First-principles data

At the ωB97X-D3(BJ) level, gaseous SnMe3(NH2) (name: amidotrimethyltin) shows a ∠(C–Sn–N)_max of 112 degrees.
At the ωB97X-D3(BJ) level, gaseous SnMe3(dmp) (name: (3-dimethylaminopropyl)trimethyltin) shows a ∠(C–Sn–N)_max of 172 degrees.